Q: What does transition-state theory on optB88-vdW//r2SCAN+rVV10 (no better than guessing on published processes) give for the initial uptake of MoCl5 after the inhibitor bis(dimethylamino)dimethylsilane (100 Pa; a full layer wherever it stays) on TiN(111) having a complete layer of O at the next N positions with H on one O in three, as against amorphous SiO₂ with 4.1 OH/nm² (precursor partial pressure 10 Pa) (remark: r2SCAN+rVV10 missed its lab check on sticking probabilities; first steps on ideal surfaces, not a film's selectivity; one patch of a glass that a learned potential made; the slab has a lower form; this approach missed its lab check on selectivity; uptake on oxidised TiN is rough)?
A: The lg of the uptake rate on surface-oxidised TiN relative to that on SiO₂, at 250 °C is 6.6.